{"formula": "In2SnTe", "sg": "Pmn21", "xc": "DFT-HSE06", "average DOS within approximately ±0.2 eV of the Fermi level [states/eV per atom]": 0.022}
{"formula": "ZrRuAs", "sg": "P31m", "case": "constrained to the ZrRuP lattice", "xc": "AM05", "average DOS within approximately ±0.2 eV of the Fermi level [states/eV per atom]": 0.609}
{"formula": "Ba₂NiAg₃Si₂", "sg": "P3m1", "case": "at p = 2 GPa", "xc": "DFT-HSE06", "average DOS within approximately ±0.2 eV of the Fermi level [states/eV per atom]": 0.314}
{"formula": "NpCuSbO", "sg": "P4/nmm", "xc": "DFT-PBEsol", "average DOS within approximately ±0.2 eV of the Fermi level [states/eV per atom]": 1.516, "spin polarization ratio near the Fermi energy [%]": 87.82, "highest spin moment of any atom [Bohr magnetons]": 3.443}